H-containing amorphous SiBCN (8 at.% H, simulated as Si28B24N54C8H10), reaction Si-N + NH3 → Si-NH2 + H-N of one molecule with one Si-N bond, at one Si–N bond (1.71 Å) chosen for its low-lying transition state, where the attacked Si has 2 N and 1 C neighbors and the leaving N has 3 Si, at 112° and 114° to the bond
functional: PBE0-D3(BJ) on r2SCAN+rVV10 geometries
remark: the glass is a bond-switching model; this glass's gap and easiest reactions may be those of defects
calculated gap of the cell at Γ (before the molecule comes): 4.09 eV
calculated gap of the cell at Γ (with the molecule beside it, before it reacts): 4.01 eV

hydrogenated amorphous silicon carbon nitride (SiCN:H) with 39 at.% H (model composition Si36N22C28H54), reaction Si-CH3 + H2S → Si-SH + CH4 of one molecule with one Si-CH3 bond, attack on Si (linked to 1 H, 3 C) with C leaving (linked to 3 H, 1 Si, at 105°/113°/114° to the breaking bond), for one representative linkage of 1.87 Å
functional: PBE0-D3(BJ) on r2SCAN+rVV10 geometries
remark: the glass is a bond-switching model
calculated gap of the cell at Γ (before the molecule comes): 5.46 eV
calculated gap of the cell at Γ (with the molecule beside it, before it reacts): 5.47 eV
calculated gap of the cell at Γ (in the product): 5.47 eV

a-SiC:H (42 at.% H, Si40C44H60), reaction Si-CH3 + H2O → Si-OH + CH4 of one molecule with one Si-CH3 bond, single typical site, bond length 1.89 Å, first shell of target Si: 4 C, of leaving C: 3 H and 1 Si, angles to the bond at C: 104°, 109°, 122°
functional: r2SCAN+rVV10
remark: the glass is a bond-switching model
calculated gap of the cell at Γ (before the molecule comes): 2.92 eV
calculated gap of the cell at Γ (with the molecule beside it, before it reacts): 2.92 eV
calculated gap of the cell at Γ (at the transition state): 2.90 eV
calculated gap of the cell at Γ (in the product): 2.93 eV

a-SiOC (9 at.% C, H-free, Si42C10O64 supercell), reaction Si-O + HCl → Si-Cl + H-O of one molecule with one Si-O bond, for one representative 1.63 Å Si–O bond, attacked Si coordinated by 4 O, leaving O by 2 Si, Si–O–Si angle 134°
functional: r2SCAN+rVV10
remark: the glass is a bond-switching model
calculated gap of the cell at Γ (before the molecule comes): 5.45 eV
calculated gap of the cell at Γ (with the molecule beside it, before it reacts): 5.50 eV

amorphous silicon oxyfluoride (SiOF) whose F atomic fraction is 7% (represented by Si36F8O68), reaction Si-F + NH3 → Si-NH2 + HF of one molecule with one Si-F bond, at one 1.58 Å bond picked for a low transition state, with the attacked Si bonded to F at 1.58, O at 1.60, O at 1.61 and O at 1.62 Å, and the leaving F to Si at 1.58 Å, the 2nd of 2 such
functional: r2SCAN+rVV10
remark: the glass is a bond-switching model
calculated gap of the cell at Γ (before the molecule comes): 6.46 eV
calculated gap of the cell at Γ (with the molecule beside it, before it reacts): 6.03 eV
calculated gap of the cell at Γ (in the product): 5.03 eV

non-crystalline Si2N2O, reaction Si-O + HF → Si-F + H-O of one molecule with one Si-O bond, one representative site, d(Si–O) = 1.64 Å, ∠Si–O–Si = 122°, attacked Si bound to 1 O + 3 N, leaving O to 2 Si
functional: PBE0-D3(BJ) on r2SCAN+rVV10 geometries
remark: a learned potential made the glass; the highest of 2 saddles; the attacked bond doesn't fully break; a higher saddle may lie on the way
calculated gap of the cell at Γ (at the transition state): 5.79 eV